Simulation summary

DFT-r2SCAN run on wurtzite-phase CdS (P6_3mc) with an I concentration of 5.5×10²⁰ cm⁻³ (2.78% of the S sites), neutral dopants in a periodic supercell, undoped r2SCAN+rVV10 lattice parameters (remark: the same calculation in HSE06 missed its lab check) finished: spin-orbit correction to the optical effective mass m*_opt in a rigid-band model of the pristine host at equal electron density = 0.0 %
DFT-r2SCAN run on GaAs (F-43m) with 6.25% of the As atoms replaced by Sn (1.4×10²¹ cm⁻³), periodically repeated neutral dopants, lattice constants fixed at the undoped r2SCAN values (remark: the same calculation in HSE06 missed its lab check) finished: relative SOC shift of the hole optical mass in the pristine crystal under equivalent rigid-band hole doping = 17 %
DFT-r2SCAN run on InN (space group P6_3mc) doped with 8.9×10²⁰ cm⁻³ of O replacing 2.78% of the N atoms, periodically repeated neutral dopants, lattice constants fixed at the undoped r2SCAN values (remark: the same calculation in HSE06 missed its lab check) finished: spin-orbit correction to the optical effective mass m*_opt in a rigid-band model of the pristine host at equal electron density = 0.0 %
DFT-r2SCAN run on Zn-substituted InAlP2 (P-4m2, 3.12% of Al atoms replaced, dopant density 3.4×10²⁰ cm⁻³), chemically ordered alloy, periodic neutral impurities, r2SCAN lattice of the undoped host (remark: the same calculation in HSE06 missed its lab check) finished: relative SOC shift of the hole optical mass in the pristine crystal under equivalent rigid-band hole doping = 3 %
DFT-r2SCAN run on Sn-doped GaSb (F-43m, 5.5×10²⁰ cm⁻³, 3.12% of Ga sites substituted), neutral dopants in a periodic supercell, undoped r2SCAN+rVV10 lattice parameters (remark: the same calculation in HSE06 missed its lab check) finished: spin-orbit correction to the optical effective mass m*_opt in a rigid-band model of the pristine host at equal electron density = 1 %
DFT-r2SCAN run on InAlP2 in the P-4m2 structure with 12.5% Zn occupancy of the Al sublattice (1.4×10²¹ cm⁻³), chemically ordered alloy, periodic neutral impurities, r2SCAN lattice of the undoped host (remark: the same calculation in HSE06 missed its lab check) finished: relative SOC shift of the hole optical mass in the pristine crystal under equivalent rigid-band hole doping = 4 %